Computed values

HSE predicts that the (010) surface of La5FeAg2 in Pbam (18.3 Å film) has a density of states within about 0.2 eV of the Fermi level of 0.829 states/eV per atom.

GGA-PBEsol gives a (100) surface slab of Au3Ag8 (t_film ≈ 9 Å, surface ∥ parent {510}_cubic, outermost Ag → Cu) a density of states within about 0.2 eV of the Fermi level of 0.276 states/eV per atom.

LDA gives the (110) surface of ScRhPtZn in F-43m (4.4 Å film) a density of states within about 0.2 eV of the Fermi level of 0.367 states/eV per atom.

PBEsol+SOC gives CeCuOTe(100) surface in P4/nmm (12.1 Å slab) (remark: doubtful) a density of states within about 0.2 eV of the Fermi level of 1.792 states/eV per atom, a largest spin moment on one atom of 0.794 μB and a largest orbital moment on one atom, in size of 1.014 μB.

GGA-PBEsol gives HfZrAsP(11-20) surface in R3m (5.5 Å slab) a density of states within about 0.2 eV of the Fermi level of 0.535 states/eV per atom.

BEEF-vdW gives the (100) surface of TiTa2W2Mo4 in C2/m (19.2 Å film) a density of states within about 0.2 eV of the Fermi level of 0.698 states/eV per atom.

r²SCAN gives the (001) surface of PdCuSn in I4/mmm (6.8 Å film) (remark: doubtful) a density of states within about 0.2 eV of the Fermi level of 0.447 states/eV per atom.

r²SCAN predicts that the (110) surface of Ba3Mg2 in P4/mmm (9.1 Å film) has a density of states within about 0.2 eV of the Fermi level of 1.273 states/eV per atom.